potassium ferrite (KFeO2) (Fdd2), (010) face; DFT-r2SCAN; surface energy γ: 0.74 J m⁻²